Crystal, Space group, Case, Theory, Result
triclinic K₂PbSnIBrCl₄, No. 2, (11̄2) surface plane, r2SCAN+rVV10, γ_surf 0.21 J m-2
trigonal Zr₁₂Au₄C₉Bi₆, No. 147, (0001) surface plane, r²SCAN, γ_surf 0.05 J m-2
MnAlSi2, P4/nmm, "(001) surface, no spin", r²SCAN, work function 4.84 eV
tetragonal Nb₃Au₂ intermetallic, No. 139, nonmagnetic calculation, r²SCAN, E_f -0.19 eV atom⁻¹